Simulation summary

Crystal, System, Method, Remark, C11 [GPa], C12 [GPa], C13 [GPa], C33 [GPa], C44 [GPa]
wurtzite AlN with Be on 12.5% of the cation sites and compensating vacancies on 4.17% of the N sites, "stress-free, one quasi-random Al42Be6N46 cell, single domain", HSE06, not checked against measurements, 368, 132, 105, 343, 111
wurtzite GaN with Sc on 50% of the cation sites, "(0001) film at +3% biaxial strain, one quasi-random Ga24Sc24N48 cell, single domain", r2SCAN+rVV10, not checked against measurements, 251, 145, 122, 126, 105
wurtzite GaN with Nd on 4.17% of the cation sites, "stress-free, one quasi-random Ga46Nd2N48 cell, single domain", HSE06, not checked against measurements, 340, 131, 102, 366, 92
wurtzite AlN with Zr on 6.25% of the cation sites and compensating vacancies on 2.08% of the cation sites, "stress-free, one quasi-random Al44Zr3N48 cell, single domain", r2SCAN+rVV10, not checked against measurements, 369, 143, 112, 319, 114